According to transition-state theory on r2SCAN+rVV10, HfCl4 adsorbed on a full inhibitor layer of aniline (bound by aniline → C6H6N* + ½ H2; 4.5 per nm²) on bare TiN(100) surface (1.78 nm² slab cell, gas phase at 10 Pa) (remark: not checked against measurements; with estimated vibrations) has a base-10 logarithm of the equilibrium fractional coverage of the intact adsorbate at 250 °C, without reactions of -9.8. At the LDA on r2SCAN+rVV10 geometries level, an unsupported (110) nanosheet comprising 5 cationic layers of c-HfO2 (Fm-3m) (no adsorbates, symmetry imposed) (remark: not checked against measurements; keeps its phase only while its symmetry is held) shows a γ_surf (mean of both faces) of 1.85 J/m², an E_rel (reference: bulk monoclinic P21/c) of 993.7 meV per cation and a magnitude of the vacuum potential step across the slab of 0.00 eV. According to ωB97X-D3(BJ), gaseous FeF2(CO)4⁺ (sextet, cation of: tetracarbonyldifluoroiron) (remark: a ground state's spin is unsure) has an energy of zero-point vibrations of 0.896 eV. According to HSE, wurtzite AlN with Gd on 4.17% of the cation sites (stress-free, one quasi-random Al46Gd2N48 cell) has an ε⊥(0) relative to c at fixed strain of 8.12 and a static dielectric constant parallel to c at constant strain, ε∥^S of 9.66. At the B2GP-PLYP-D3(BJ)//ωB97X-D3(BJ) level, the gas-phase dissociative electron attachment e⁻ + MnH(CO)3 → Mn(CO)3 + H⁻ (remark: not checked against measurements; a ground state's spin is unsure; spin-contaminated) shows a thermochemical threshold at 0 K of 2.15 eV. At the r2SCAN+rVV10 level, the reaction [C4H12NSi]* + Ru(tmm)(CO)3 → [C4H12NSi]Ru(tmm)(CO)2* + CO (Ru(tmm)(CO)3 = tricarbonyl(trimethylenemethane)ruthenium) at a full inhibitor layer of bis(dimethylamino)dimethylsilane (bound by SiMe2(NMe2)2 + H* → SiC4H12N* + C2H7N; 3.1 per nm²), less one molecule per cell, on amorphous Ta2O5 with 4.7 OH/nm² (supercell area of 1.27 nm²) (remark: an unconfirmed saddle; one patch of a glass that a learned potential made; the slab has a lower form) shows a Bader partial charge on the reacting N atom in the transition-state structure of -1.46 e, a Bader partial charge on the reacting Ru atom in the transition-state structure of 0.88 e and a Bader partial charge on the reacting C atom in the transition-state structure of 1.10 e. At the LAK on r2SCAN geometries level, an O atom (bonded to 2 In and 1 Zn; 3.40 Å from the defect) at interstitial H (charge +1; as a hydroxyl; nearest metals Zn at 2.3 Å, Ga at 2.4 Å, Zn at 2.7 Å, In at 2.8 Å and Ga at 2.9 Å) in amorphous In-Ga-Zn oxide (In:Ga:Zn = 3:1:2) (remark: such values missed their lab check; a learned potential made the glass) shows a ¹⁷O quadrupolar coupling constant C_Q of 4.81 MHz. According to ωB97X-D3(BJ), gaseous BCl2(OtBu)⁻ (doublet, anion of: (tert-butoxy)dichloroborane) (remark: the ion is at best metastable) has a distance from the B centre to the nearest ligand Cl atom of 1.874 Å, a largest B–Cl separation between centre and ligand of 1.907 Å, a B–O interatomic distance of 1.416 Å, a bond angle ∠(Cl–B–Cl) of 110 deg, a smallest angle subtended at boron by its chlorine and oxygen neighbours of 111 deg and a widest Cl–B–O angle of 113 deg.